Simulation summary

| formula | symmetry | system | functional | substitution energy [eV] |
|---|---|---|---|---|
| RbAlPH | P6_3mc, no. 186 | Sn at the P position, 1 in 18 | MACE-MPA-0 (machine-learned potential) | 2.01 |
| wurtzite InN | P63mc | Mo substituting for In, 1 in 18 | r²SCAN | 0.66 |
| IrCuAl6 | P4/mmm, no. 123 | Co at the Cu position, 1 in 4 | PBEsol | -0.73 |
| Ni6Zn2N | P4/mmm, no. 123 | In at the Zn position, 1 in 8 | r2SCAN+SOC | 0.33 |